Simulation summary

Q: What does r²SCAN+rVV10 give for V2WTa2C5 (R-3m)?
A: The density of states N(E) averaged over approximately EF ± 0.2 eV is 0.492 states/eV per atom.

Q: What does LAK give for YSi₂TaO₈ (I4̄m2, tetragonal)?
A: The computed band gap is 4.24 eV.

Q: What does PET-OMat-S (machine-learned potential) give for GeSb₂Se₄ (I4̄m2, tetragonal) (4 GPa)?
A: The volume per atom is 24.9 A^3/atom.

Task: estimate the PET-MAD-S 1.6 (machine-learned potential) result for a freestanding sheet of Mo₂ReS₅Se (uniaxial strain εxx = +2%, x ∥ shortest lattice vector).
Answer: ΔE vs. the undeformed cell 4.050 meV atom⁻¹ and 2D uniaxial stress σ (positive in tension) 2.068 N/m